{"formula": "transition state of the gas-phase ligand exchange NbH3Cp2 + SiH2Cl2 → NbH2Cp2Cl + SiH3Cl", "case": "along the singlet reaction coordinate", "xc": "ωB97X-D3(BJ)", "Nb-H distance (breaking bond) [Å]": 2.35, "Nb-H Mayer bond order (breaking bond)": 0.18, "Si-Cl distance (breaking bond) [Å]": 2.44, "Si-Cl Mayer bond order (breaking bond)": 0.48, "Nb-Cl distance (forming bond) [Å]": 2.85, "Nb-Cl Mayer bond order (forming bond)": 0.50}
{"formula": "CoSi2", "sg": "Fm-3m", "case": "cleavage through a sheet of Zr on Co sites in the (111) plane, fluorite-type structure, 2.05 Zr per nm² or 1 per 4 primitive cells of the plane, neutral cell, cut between atomic planes 1.53 Å apart, with Si outermost on both sides, with Zr on the relaxed surface after cleaving", "xc": "r²SCAN", "Bader charge of Zr [e]": 1.42, "shortest Zr-Si distance [Å]": 2.647, "height of Zr above the outermost host atom [Å]": -0.20}
{"formula": "tetragonal TaP", "sg": "I4_1md", "case": "substrate-free layer, 0.57 nm thick, parallel to the (001) plane, thickness: 4 atomic layers, termination: asymmetric (Ta on top), adsorbate: H (ordered, top side only), coverage: 9 atoms/nm²", "xc": "PBEsol on rescaled r2SCAN geometries", "remark": "the relaxation wasn't fully converged; functionals differ widely on its moments", "largest atomic magnetic moment [μB]": 0.00}
{"formula": "aqueous Zr–N bond cleavage by H2O in ZrF3-NH2 (oxidized Zr nitride surface cluster)", "case": "extra explicit H2O: 3, medium: pure water, reaction: hydrolysis", "xc": "r2SCAN-D4/SMD//B3LYP-D4", "remark": "this method missed its lab check; the metal has fewer neighbors than in many solids, so may react far more easily than its film; the metal may hold too few waters; ωB97M-V's barriers on metals are below measured ones", "Gibbs energy barrier at 25 °C (largest rise from the reactants or any minimum reached first) [kJ/mol]": 46.4, "log10 of the Eyring rate per bond in s⁻¹ (25 °C, in pure water)": 4.7}
{"formula": "Cl_O in amorphous In-Ga-Zn-O (In:Ga:Zn = 2:3:1)", "case": "original O-site coordination: 1 Ga + 2 In at 1.83, 2.01 and 2.33 Å, respectively", "xc": "r²SCAN", "remark": "a learned potential made the glass; not checked against measurements; one site in one model", "Fermi level, counted upwards from the conduction band minimum, at which the ion takes two electrons and parts into a neutral O vacancy and a distant ion (charge +1) [eV]": -0.20}
{"formula": "2H-AlN", "case": "molybdenum dopant on an aluminum site (Mo_Al), charge 0, spin 1/2, about Cs symmetry, nucleus: Al with 4 N at 1.87 to 1.91 Å, 2.84 Å from the atom with the most spin, mean of 2 alike", "xc": "HSE06", "remark": "the ground state is unsure; the isotropic part lacks core polarization", "isotropic ²⁷Al hyperfine coupling a [MHz]": 18.1, "axial ²⁷Al hyperfine coupling b (A∥ = a + 2b) [MHz]": 0.81}
{"formula": "OH-terminated α-cristobalite SiO2(101) with 4.9 single Si-OH groups per nm²", "case": "band of the O-H stretch of hydrogen-bonded OH bonded to Si (one mode per cell) at the reacting site after the step O-Hf(OMe)3* → O-HfH(OMe)2* + H2C=O (earlier: Hf(OMe)4 monomer binds at O-H and loses OMe as MeOH), supercell cross-section 1.6 nm²", "xc": "PBEsol", "remark": "not checked against measurements; another conformer than in r2SCAN+rVV10; the product may have lower forms; rough, from few k-points", "infrared intensity (per cell, summed over both in-plane directions) [km/mol]": 1600}
{"formula": "CH2CH adsorbed on Al/Cu-terminated η2-CuAl(001) (axes b < c < a)", "xc": "RPBE//rev-vdW-DF2", "remark": "the same calculation in rev-vdW-DF2 missed its lab check", "formation energy (against CH4(g) and H2(g)) [eV]": 2.65}
{"formula": "TiO2 (anatase, clean (101) surface)", "case": "reaction Ti(OiPr)4 → Ti(OiPr)3* + OiPr* (dissociative adsorption), periodic surface cell, 1.16 nm²", "xc": "r2SCAN+rVV10", "remark": "crowded by its periodic images; the saddle covers only a later part of the step", "Ti-O distance at the transition state (a bond that the reaction forms, shorter of two) [Å]": 1.87, "Ti-O distance at the transition state (a bond that the reaction forms, longer of two) [Å]": 1.90, "Ti-O distance at the transition state (a bond that the reaction breaks) [Å]": 2.41, "lower bound on the transition state's imaginary frequency [cm-1]": 62}
{"formula": "clean W(110) surface", "case": "O atom (in C5H7O2; bonded to C, and to 3 W of the surface) of the adsorbed product of the step Cu(acac)2 → Cu(acac)* + acac*, surface concentration Γ = 0.88 nm⁻²", "xc": "RPBE ΔSCF on r2SCAN+rVV10 geometries", "remark": "not checked against measurements; the product may have lower forms", "core-level O 1s binding-energy shift (relative to O bonded to 2 H in gaseous H2O, after adding the adsorbate-free surface's work function) [eV]": -3.05}
{"formula": "structurally rearranged model of a-Si3N4 with F and NH species", "case": "one impact of a neutral 5 eV O atom, polar angle 0°, aim 0.1 Å from highest Si, trajectory clearing F at 0.6 Å above the top by 0.69 Å and Si at 0.8 Å below the top by 0.10 Å, T_slab = 0 K", "xc": "RPBE on r2SCAN geometries", "remark": "not checked against measurements; one trajectory, not a mean; a learned potential made the glass", "lasting energy change (of the relaxed slab holding the O and whatever left it, at rest, over the untouched slab and the free projectile) [eV]": -2.51}
{"formula": "fluorinated m-HfO2(001) with 7.6 bridging F/nm²", "case": "F atom (in F5Mo; bonded to Mo; F-Mo 1.81 Å; one of 3 alike) of reacted MoF6 (split into F5Mo (on Hf and O) and F (on Hf)), surface concentration Γ = 0.95 nm⁻²", "xc": "HSE06 ΔSCF on r2SCAN+rVV10 geometries", "remark": "its lab check passed, but had no case like this; one of several forms of this termination; the surface is metastable, as it has a lower form; other products may be lower; less sure, as electrons probably drifted into a level that the hole pulls down", "core-level F 1s binding energy (from the vacuum level of the adsorbate-free surface, calibrated to one measured line) [eV]": 691.77}